{"compound": "interstitial H near the SiO2/Si(110) interface", "system": "5.2 Å deep in the amorphous SiO2 measured from interface #2, number of bonds: 1 to O for charge +1 e, 1 to Si for charge -1 e", "method": "r2SCAN", "remark": "one site in one model; one charge is only metastable; a lower state of another sort isn't counted; its depth differs with its charge; the same calculation in HSE06 missed its lab check", "+1/0 trap level above the silicon valence band edge [eV]": 1.56}
{"compound": "gas-phase dissociative ionization e⁻ + MoCp2(OMe)2 → MoCp(OMe)2⁺ + Cp + 2 e⁻", "method": "PBE0-D3(BJ)//ωB97X-D3(BJ)", "remark": "not checked against measurements", "E_th (thermochemical, 0 K) [eV]": 7.99}
{"compound": "bare monoclinic ZrO2(-111)", "system": "N atom (in C6H18HfN3; bonded to 2 C and Hf) of the adsorbed product of the step Hf(NMe2)4 → Hf(NMe2)3* + NMe2*, coverage 0.75 per nm²", "method": "PBEsol ΔSCF on r²SCAN+rVV10 geometries", "remark": "its lab check passed, but had no case like this; the product may have lower forms", "N 1s XPS peak position on a binding-energy scale zeroed at the adsorbate-free surface's vacuum level and calibrated with one measured line [eV]": 402.96}
{"compound": "amorphous InGaZnO4 of low density (5.24 g/cm³)", "system": "In atom (neighbours O at 2.05, 2.08, 2.11, 2.24 and 2.26 Å; nearest metal In at 2.99 Å; 4.43 Å from the defect) at an O vacancy holding one H (charge 0; as H on metal; the missing O was bonded to 2 In and 2 Zn; nearest metals In at 1.8 Å, In at 2.2 Å, Zn at 2.3 Å, Zn at 2.5 Å and Ga at 4.0 Å)", "method": "HSE06 on r²SCAN geometries", "remark": "not checked against measurements; a learned potential made the glass; this method's Ga and In couplings were 30 to 70% too small in two measured radicals; the isotropic part lacks core polarization; this form is never the stable one in HSE06", "isotropic hyperfine constant A_iso of ¹¹⁵In [MHz]": 55.4, "principal hyperfine parameter A_ii of ¹¹⁵In (smallest in magnitude) [MHz]": 53.0, "principal hyperfine parameter A_ii of ¹¹⁵In (second largest in magnitude) [MHz]": 53.4, "¹¹⁵In hyperfine interaction along the principal axis of strongest coupling [MHz]": 59.7}